{"formula": "Ti12ZnGa3", "sg": "P4/mmm, No. 123", "xc": "r2SCAN", "magnetic moment per atom [μB per atom]": 0.00}
{"formula": "(H3O)2C2O2N8", "sg": "C2/m, No. 12", "xc": "r2SCAN+rVV10", "energy separation between the two highest valence bands [eV]": 0.50}
{"formula": "Ho7Rh3", "sg": "P63mc, No. 186", "xc": "r2SCAN", "resistivity × MFP, worst axis [×10⁻¹⁶ Ω m²]": 77.1}
{"formula": "ZnSc2(SeO3)4", "sg": "Pc", "xc": "r2SCAN", "electron effective mass [m₀]": 5.80}
{"formula": "C14H34CuN4O18S2", "sg": "P-1, No. 2", "xc": "r2SCAN+rVV10", "energy above the ground-state hull [meV atom⁻¹]": 115, "cohesion energy [eV per atom]": 4.37, "ρ [g/cm3]": 1.76}
{"formula": "Cs3Pb2I2Br5", "sg": "I4/mmm, No. 139", "xc": "r2SCAN+rVV10", "basal-plane hole effective mass [m₀]": 0.24}
{"formula": "Mg2Au2Ga", "sg": "P4/mbm, No. 127", "xc": "r2SCAN", "shortest Mg–Au distance [Å]": 2.71, "shortest Au–Ga distance [Å]": 2.74}
{"formula": "Ce5Al", "sg": "P6/mmm", "xc": "r2SCAN", "principal component of the electric field gradient at the aluminum site [×10²¹ V/m²]": 0.02}
{"formula": "Am2O2I", "sg": "C2/m", "xc": "r2SCAN", "total DOS at the Fermi energy calculated with SOC [per eV per atom]": 0.94}
{"formula": "Np2O2IBr", "sg": "P4mm, No. 99", "xc": "HSE06", "calculated E_gap [eV]": 2.30}
{"formula": "La2AlVO6", "sg": "P21/c", "xc": "r2SCAN+U", "formation energy [eV per atom]": -3.48}
{"formula": "Ra2YbB6O12", "sg": "R-3, No. 148", "xc": "r2SCAN", "interband threshold energy Eib [eV]": 1.47, "solar absorptance of an opaque sample [%]": 93, "visible light transmittance of a 10 nm film [%]": 95, "width of the hyperbolic region [eV]": 0.00, "mean interband ε″ (800–2500 nm)": 0.38}
{"formula": "KMnBr4", "sg": "P-1", "xc": "r2SCAN+U+rVV10", "magnetic moment per atom [μB per atom]": 0.00}
{"formula": "Cu3O2(SO4)", "sg": "P21, No. 4", "xc": "r2SCAN", "magnetic moment per atom [μB per atom]": 0.00}
{"formula": "PNF2", "sg": "Cmc21, No. 36", "xc": "HSE06", "calculated E_gap [eV]": 7.66}
{"formula": "GaAlCl4", "sg": "Pnna, No. 52", "xc": "r2SCAN+rVV10", "electron effective mass for density of states calculations [m₀]": 1.9, "conduction band effective density of states Nc at 300 K [cm⁻³]": 6.4e+19, "energy distance from the lowest conduction band to the next [eV]": 0.00, "effective mass of a hole (m*h) [m₀]": 3.8, "DOS effective mass m*_DOS (holes) [m₀]": 6.5, "valence-band effective DOS at 300 K [cm⁻³]": 4.1e+20}
{"formula": "Ta2Pt9In", "sg": "P4/mmm", "xc": "r2SCAN", "lightness (L*)": 81, "colour parameter a*": -1, "CIE 1976 b* coordinate": -2, "CIELAB chroma C*": 3}
{"formula": "Na3Pb2PaTe6", "sg": "C2/m, No. 12", "xc": "HSE06", "calculated smallest direct gap [eV]": 1.85, "calculated electronic band gap Eg with SOC included [eV]": 1.60, "calculated min. direct gap (incl. SOC) [eV]": 1.64}
{"formula": "SrCu2Sb2O4Se2", "sg": "I4/mmm, No. 139", "xc": "r2SCAN+rVV10", "plasma frequency ωp [eV]": 2.69, "√⟨v_F²⟩ [×10⁵ m/s]": 4.07, "λ × ρ0 [×10⁻¹⁶ Ω m²]": 29.2, "minimum unscreened plasma frequency [eV]": 0.43, "ωp,max [eV]": 3.28, "ρλ along the most favorable axis [×10⁻¹⁶ Ω m²]": 19.8}
{"formula": "Hf8C4N", "sg": "R-3m, No. 166", "xc": "r2SCAN", "C11 [GPa]": 359, "C12 [GPa]": 85.2, "C13 [GPa]": 79.9, "C33 [GPa]": 309, "C44 [GPa]": 52.4, "C14 [GPa]": -26.7}
{"formula": "SrAuIn4", "sg": "Pmma, No. 51", "xc": "r2SCAN", "Sr-4d N(EF) per eV per Sr atom": 0.35, "Au-5d N(EF) per eV per Au atom": 0.087, "In-5s N(EF) per eV per In atom": 0.12, "In-5p N(EF) per eV per In atom": 0.35}
{"formula": "CuAlZrS4", "sg": "Imma, No. 74", "xc": "r2SCAN", "bulk modulus [GPa]": 90}
{"formula": "Ba2Sr9Ca", "sg": "P4/mmm", "xc": "r2SCAN", "shortest Sr–Ca distance [Å]": 4.21, "first-neighbor distance r(Sr–Sr) [Å]": 4.21, "shortest Ba–Sr distance [Å]": 4.34}
{"formula": "V2PdGa", "sg": "P4/mmm, No. 123", "xc": "r2SCAN", "V-3d N(EF) per eV per V atom": 0.63, "Pd-4d N(EF) per eV per Pd atom": 0.24, "Ga-4s N(EF) per eV per Ga atom": 0.018, "Ga-4p N(EF) per eV per Ga atom": 0.21}
{"formula": "Ag2TeO5", "sg": "Cc, No. 9", "xc": "r2SCAN", "ratio of bulk modulus to shear modulus": 2.63, "longitudinal elastic wave velocity (vl) [km/s]": 4.58, "S-wave velocity VS [km/s]": 2.30, "Debye velocity [km/s]": 2.58, "characteristic Debye temperature Θ [K]": 322, "κ_min [W/(m K)]": 0.90}
{"formula": "KCu2TaS4", "sg": "Ama2, No. 40", "xc": "r2SCAN", "shortest Ta–S distance [Å]": 2.28, "shortest Cu–S distance [Å]": 2.31, "shortest K–S distance [Å]": 3.41}
{"formula": "RaCaAs2", "sg": "P-6m2", "xc": "HSE06", "calculated smallest direct gap [eV]": 0.77, "calculated electronic band gap Eg with SOC included [eV]": 0.24, "calculated min. direct gap (incl. SOC) [eV]": 0.70}
{"formula": "YAg2In", "sg": "P63/mmc", "xc": "r2SCAN", "calculated E_gap [eV]": 0.00}
{"formula": "K2Zn(SeO4)2·6H2O", "sg": "P21/c", "xc": "r2SCAN", "number of electrons in occupied 3p states per K atom": 6.0, "DOS-weighted average of E − E_VBM over occupied K 3p states [eV]": -10.89, "number of electrons in occupied 3d states per Zn atom": 10, "DOS-weighted average of E − E_VBM over occupied Zn 3d states [eV]": -3.20, "number of electrons in occupied 1s states per H atom": 0.4, "DOS-weighted average of E − E_VBM over occupied H 1s states [eV]": -6.63}
{"formula": "BaSr2Y2Cu2PtO10", "sg": "Cm, No. 8", "xc": "r2SCAN", "magnitude of ms(Cu) with SOC [Bohr magnetons]": 0.62}
{"formula": "CsTl2Sc3F12", "sg": "R-3m", "xc": "HSE06", "calculated smallest direct gap [eV]": 6.69, "calculated electronic band gap Eg with SOC included [eV]": 6.19, "calculated min. direct gap (incl. SOC) [eV]": 6.19}
{"formula": "KLi6SbO6", "sg": "R-3m, No. 166", "xc": "r2SCAN", "calculated smallest direct gap [eV]": 4.15, "calculated electronic band gap Eg with SOC included [eV]": 4.15}